Simulation summary

formula  space group  system  method  energy relative to the P63/m structure [meV/atom]
beta-Si3N4  P63/m  started as P63  DFT (PBE)  0.00